Q: What does mBJ give for moissanite-6H (silicon carbide) (biaxially strained by -1.6% in the (0001) plane)?
A: The direction-averaged hole mass m$_h$ (harmonic mean) is 0.697 mₑ.
Experimentally, unstrained SiC (6H, P63mc) has a hole mass of 1 m_e (single overall value).

Q: What does revPBE+D3(BJ) give for ZnPb3O4 (space group P4mm) (+1% uniaxial strain along [100], other dimensions held)?
A: The direction-averaged hole mass m$_h$ (harmonic mean) is 2.825 mₑ, the energy relative to the unstrained structure is 0.476 meV per atom and the stress along the uniaxial loading direction (positive for tension) is 0.874 GPa.

Q: What does PBEsol give for AlGa$_3$In$_2$N$_6$ (space group Cm, #8) (biaxially strained by -0.75% in the (100) plane) (remark: doubtful)?
A: The direction-averaged hole mass m$_h$ (harmonic mean) is 0.312 mₑ.

Task: estimate the r²SCAN result for IGZO (space group R3m, #160) (biaxially strained by -0.75% in the (0001) plane).
Answer: direction-averaged hole mass m$_h$ (harmonic mean) 1.166 mₑ

Task: estimate the PBE result for GaBiO$_3$ (space group I4/mcm, #140).
Answer: direction-averaged hole mass m$_h$ (harmonic mean) 1.574 mₑ

Task: estimate the PBEsol result for CaBaHf2O6 (space group Amm2) (on the lattice of CaPbHf2O6) (remark: doubtful).
Answer: direction-averaged hole mass m$_h$ (harmonic mean) 1.443 mₑ

Task: estimate the r²SCAN result for HfPtSi (space group F-43m).
Answer: direction-averaged hole mass m$_h$ (harmonic mean) 0.403 mₑ, G$_{VRH}$ 72.46 GPa, Young's modulus (Voigt–Reuss–Hill average) 190.7 GPa, C$_{11}$ 244.6 GPa and C$_{12}$ 136.3 GPa

Q: What does PBE give for B1 rubidium chloride (remark: doubtful)?
A: The direction-averaged hole mass m$_h$ (harmonic mean) is 1.696 mₑ.

Task: estimate the r²SCAN result for AlYN$_2$ (space group R$\bar{3}$m, #166).
Answer: direction-averaged hole mass m$_h$ (harmonic mean) 0.462 mₑ

Task: estimate the SCAN result for lanthanum scandate (space group P3m1, #156) (in the LaLuO$_3$ lattice) (remark: doubtful).
Answer: direction-averaged hole mass m$_h$ (harmonic mean) 7.551 mₑ

Q: What does PBE give for BST50 (space group Cm, #8) (applied [100]–[010] shear of +5.4%) (remark: doubtful)?
A: The direction-averaged hole mass m$_h$ (harmonic mean) is 1.276 mₑ.

Task: estimate the r²SCAN result for AlScGa$_2$O$_6$ (space group P1, #1) (biaxially strained by +0.5% in the (100) plane).
Answer: direction-averaged hole mass m$_h$ (harmonic mean) 3.397 mₑ, energy relative to the unstrained structure 0.379 meV per atom and direction-averaged in-plane stress σ$_{ip}$ (positive for tension) 1.114 GPa

Q: What does PBEsol+D3(BJ) give for PbCl2-type calcium fluoride (uniaxial [010] strain of -3%)?
A: The direction-averaged hole mass m$_h$ (harmonic mean) is 2.250 mₑ.

Q: What does PBE give for hafnium titanate (space group Pmn2$_1$, #31) (pressure: 2 GPa)?
A: The direction-averaged hole mass m$_h$ (harmonic mean) is 2.072 mₑ.

Task: estimate the PBE+D3(BJ) result for AlB$_2$N$_3$ (space group Amm2, #38) (remark: doubtful).
Answer: direction-averaged hole mass m$_h$ (harmonic mean) 1.319 mₑ

Task: estimate the revPBE result for AlGa$_7$P$_8$ (space group P3m1, #156) (biaxially strained by -1% in the (0001) plane).
Answer: direction-averaged hole mass m$_h$ (harmonic mean) 0.263 mₑ, energy relative to the unstrained structure 2.520 meV per atom and direction-averaged in-plane stress σ$_{ip}$ (positive for tension) -1.870 GPa